DFT results

compound	space group	case	functional	remark	result
MgSnS3	Pnma	-	GGA-PBEsol	doubtful	mean electronic relative permittivity 10.56; long-wavelength refractive index (mean over directions) 3.250
CsNaS2	Imm2	-	HSEsol	-	computed band gap 2.59 eV
SnSi8C	R3m	-	r²SCAN	-	volume 19.4 Å³/atom
Mg2SeTe	I-42d	(001) biaxial strain, ε = +1.2%	vdW-DF-cx	-	computed band gap 2.43 eV
LiSrCuF6	P312	+1.5% uniaxial strain along [1-100]	HSE	-	lattice constant a 5.200 Å; lattice constant c 5.180 Å; density 3.764 g/cm³; mean distance to the nearest neighbour 1.961 Å; shortest distance from F to its first shell of neighbours 1.883 Å; longest distance from F to its first shell of neighbours 2.047 Å
Mn2Co3Al	Cmmm	(100) biaxial strain, ε = +2.25%	r2SCAN+rVV10	-	volume 11.7 Å³/atom
Ba3Ti2O7	Fmm2	-1.5% uniaxial strain along [010]	r²SCAN	-	computed band gap 2.83 eV
Mg3ZrPd4	P4/mmm	-	PET-OMat-S (machine-learned potential)	-	bulk modulus 96 GPa
Sr3CaRuN4	P1	-	GGA-PBEsol	doubtful: the cell and its end members may not have kept one structure	energy of mixing from Ca4RuN4 and Sr4RuN4 in the P-1 structure 11.38 meV/atom
CoPdNi4	P2/m	-	r²SCAN	-	density 9.688 g/cm³; mean distance to the nearest neighbour 2.480 Å; mean distance from Co to its 12 nearest neighbours 2.551 Å; mean distance from Pd to its 12 nearest neighbours 2.551 Å
VMoN	P4/nmm	-	rVV10	-	density of states within about 0.2 eV of the Fermi level 0.615 states/eV per atom
Zn4CdS3Se2	I4mm	-	r²SCAN	without LO-TO splitting	highest zone-center phonon 325 cm-1